Simulation summary

With PBEsol, we obtain for cubic Sc4AlRu3 (#229) a density of states within about 0.4 eV of the Fermi level of 0.635 states/eV per atom, a shear modulus (Hill average) of 60.90 GPa, a Young's modulus (Hill average) of 159.2 GPa, a highest zone-centre vibration of the computed cell of 386.2 cm⁻¹, an energy of mixing from ScRu and ScAl in the Pm-3m structure of -13.79 meV/atom and a Poisson's ratio (Hill average) of 0.307.

With EAM (force field), we obtain for tetragonal Fe3Co4 (#107) a shear modulus (Hill average) of 66.62 GPa, a Young's modulus (Hill average) of 178.8 GPa, an elastic constant C11 of 219.4 GPa, an elastic constant C12 of 173.8 GPa, an elastic constant C13 of 173.7 GPa and an elastic constant C33 of 221.5 GPa.

Calculations on In2NAs (P3m1) with PET-OMAD-S (machine-learned potential) yield a volume of 21.4 Å³/atom.

With PBEsol, we obtain for the (100) surface of Ti2NiSn (Ama2) (6.8 Å film) a work function of 4.21 eV.

Calculations on a free-standing 2D crystal of monoclinic SiS2 (#14) (N = 2 layers) with PBE+D3(BJ) yield a computed smallest direct gap of 3.322 eV.

Calculations on the (0 0 1) face of tetragonal MgC2 (#139) (11.3 Å slab) with PBE yield a mean distance to the nearest neighbour of 1.572 Å, a distance between the film's outermost nuclei of 9.725 Å and a shortest distance between two atoms of 1.259 Å.

With PBE, we obtain for the (0001) face of β-Sn3N4 (5.2 Å slab) a mean distance to the nearest neighbour of 2.029 Å, a distance between the film's outermost nuclei of 4.693 Å and a shortest distance between two atoms of 1.964 Å.

Calculations on the (0 1 0) face of orthorhombic K2AgTaS4 (#70) (10.1 Å slab) with LDA yield an ionization energy of 5.15 eV.